Calculated properties

Crystal	Space group	Case	Method	Strain normal to the (11-20) plane [%]
GaAlO3	R3c, no. 161	(11-20) biaxial strain, ε = +1%	PBEsol	-0.677
AlGa2N3	P3m1, no. 156	(11-20) biaxial strain, ε = -1%	PBEsol	0.671
Zn2AsBr	P3m1	+1.5% biaxial strain in the (11-20) plane	LDA	-1.215
SnTa3S6	P6_3/mcm, no. 193	(11-20) biaxial strain, ε = +2%	PBEsol	-0.777
AlB2-type TiB2	-	(11-20) biaxial strain, ε = -1%	PBEsol	0.272
Al3Ga2YN6	P3m1, no. 156	(11-20) biaxial strain, ε = +3%	PBE	-1.593
rhombohedral GeTe	-	(11-20) biaxial strain, ε = -1%	PBEsol	0.446
AlGaP2	P3m1, no. 156	(11-20) biaxial strain, ε = -1.2%	PBE	0.745